A Zn atom (bonded to 5 O; 3.73 Å from the defect) at an O vacancy (charge 0; the missing O was bonded to 1 In and 2 Ga; nearest metals Ga at 1.7 Å, In at 2.0 Å, Ga at 2.1 Å, Ga at 3.0 Å and Zn at 3.3 Å) in amorphous InGaZnO4 (cooled at 270 K/ps) was studied in HSE06 on r2SCAN geometries (remark: such values missed their lab check; a learned potential made the glass), where its ⁶⁷Zn NQCC (C_Q) equals 26.8 MHz. The etch step (*O)2SnF2 + HF(g) + H2O(g) → (*O)SnF3···*OH + H2O(g) (HF adding across the Sn-O back bond, with H2O as the proton's relay; once the site has reacted with 1 HF; Sn in place of the reacting Si atom; the site also has a dative bond to *OH) on (101) surface of α-cristobalite SiO2 with a single-silanol density of 4.9 nm⁻² (1.63 nm² supercell) was studied in HSE06-D3(BJ)//r2SCAN+rVV10 (remark: not checked against measurements; the product is barely a minimum), where its E(adsorbed products) − E(separated reactants) equals -1.15 eV and its energy required to desorb the volatile reaction product equals 0.45 eV. gaseous TiCpCl⁺ (doublet, cation of: chloro(cyclopentadienyl)titanium) was studied in ωB97X-D3(BJ), where its net atomic charge of titanium in the Hirshfeld scheme equals 0.76 e, its cyclopentadienyl Hirshfeld charge q(Cp) equals 0.35 e, its net atomic charge of chlorine in the Hirshfeld scheme equals -0.11 e, its Hirshfeld spin population on the Ti atom equals 0.97, its Hirshfeld spin population of the cyclopentadienyl (Cp) group equals 0.04 and its Hirshfeld spin population on the Cl atom equals -0.01. the silicon (111) surface, fully chlorine-terminated with one Cl per top Si atom, after adsorbing 10.4 Cl per nm² (surface unit cell of 1.15 nm²) was studied in r2SCAN+rVV10 (remark: a rebuilt layer, which a real surface needn't reach), where its mean QTAIM (Bader) atomic charge in the starting surface, surface Si subsequently bonded to 1 added Cl equals -0.01 e, its ⟨q_Bader⟩ after modification, surface Si coordinated by 1 added Cl equals 0.67 e, its average initial length of the Si–Si back bonds left unbroken by the modification, for surface Si atoms that bond to 1 added Cl equals 2.354 Å and its average backbond length to Si after the modification for surface Si bound to 1 of the added Cl (intact backbonds only) equals 2.349 Å. CH3C(CH3)C(CH3)CH3* on Ru(10-11) was studied in rev-vdW-DF2, where its adsorption-induced change in zero-point energy equals -0.04 eV, its net QTAIM charge on the adsorbate equals -0.17 e, its adsorption-induced work function change at a coverage of one adsorbate per 0.93 nm² equals -1.13 eV and its highest harmonic wavenumber of the adsorbate equals 3034 cm-1. Within r²SCAN, Br on O's site in monoclinic HfO2 [P21/c] (on the O site with 3 Hf neighbours at a mean 2.08 Å, net spin 0 μB at charge +5 and 1 μB at charge +4) (remark: it has rearranged away from the named sites; one charge is never the lowest (negative U); an unsure charge correction; one charge would lose its carrier to a band; the host also self-traps holes; from an extrapolated curve; such barriers missed their lab check, and real ones can be far lower) is found to have a nonradiative hole capture barrier in the Marcus approximation, charge state +4 before capture of 0.79 eV. Within r2SCAN+rVV10//rev-vdW-DF2, Mo((CH3)3CN)2(N(CH3)2)2 adsorbed on Mo(110) precovered with 9.1 NH per nm² (1.75 nm² cell) (remark: the same calculation in rev-vdW-DF2 missed its lab check on clean surfaces; it may split as it lands; it binds differently on the clean surface) is found to have an adsorption energy relative to that on the clean surface (positive = destabilized) of 3.99 eV.